Compound; System; Functional; Remark; Result
hydroxylated monoclinic (1̄11) HfO₂ with surface densities of 2.3 × 10¹⁴ cm⁻² terminal OH, 2.3 × 10¹⁴ cm⁻² bridging OH and 2.3 × 10¹⁴ cm⁻² H₂O; "surface Hf atom (bonded to 6 O, and to F of the adsorbate; 1.9 Å below the adsorbate-free surface's top heavy atom; one of 2 alike) beside reacted NF3 (split into FNO (with O from the slab, with no bond to the surface) and 2 × F (on Hf)), adsorbate coverage of 0.76 per nm²"; PBEsol ΔSCF on r²SCAN+rVV10 geometries; "its lab check passed, but had no case like this; other products may be lower; less sure for a transition metal in a compound"; Hf 4f7/2 chemical shift referenced to the substrate's own Hf 4f7/2 line 0.13 eV
OH-terminated m-ZrO₂(1̄11) (4.5 bridging OH nm⁻²); "Hf atom (in C4H13HfN2O; bonded to 2 N and O, and to 2 O of the surface) of the adsorbed product of the step O-Hf(NMe2)3* + H2O → O-Hf(NMe2)2(OH)* + HNMe2 (earlier: Hf(NMe2)4 binds at O-H and loses NMe2 as HNMe2), adsorbate coverage of 0.75 per nm²"; HSE06 ΔSCF on r²SCAN+rVV10 geometries; "not checked against measurements; the product may have lower forms; less sure for a transition metal in a compound"; Hf 4f7/2 core-level shift referenced to Hf bound to 4 N in gaseous TDMAH 0.15 eV